Calculated properties

Q: What does r2SCAN+rVV10//rev-vdW-DF2 give for solid Hg(S2CNMe2)2 (molecular solid, C2/c, 2 f.u. per primitive cell) (remark: the same calculation in rev-vdW-DF2 missed its lab check on differences between like compounds; melting and decomposition are ignored; the molecule's bonding changes as it leaves the crystal; a very soft mode may overstate the entropy and pressure)?
A: The log₁₀[p_vap(25 °C)/Pa] is -10.2, the log₁₀[p_vap(175 °C)/Pa] is -0.6, the log₁₀[p_vap(225 °C)/Pa] is 1.3, the log₁₀[p_vap(275 °C)/Pa] is 2.9 and the temperature for a sublimation pressure of 1 Torr is 523 K.

Q: What does PBE0-D4//rev-vdW-DF2 give for solid Ti2(thd)2(OiPr)6 (hypothetical molecular crystal, packing as in the Hf analogue, space group P-1, 1 formula unit per primitive cell, disorder removed by choosing one ordered arrangement) (remark: the same calculation in rev-vdW-DF2 missed its lab check on differences between like compounds; melting and decomposition are ignored; this method overstates metal-organics' vapor pressures, on average over tenfold; a very soft mode may overstate the entropy and pressure)?
A: The log₁₀[p_vap(25 °C)/Pa] is -1.1, the log₁₀[p_vap(125 °C)/Pa] is 4.5, the log₁₀[p_vap(175 °C)/Pa] is 6.4, the log₁₀[p_vap(225 °C)/Pa] is 7.9 and the temperature for a sublimation pressure of 1 Torr is 348 K.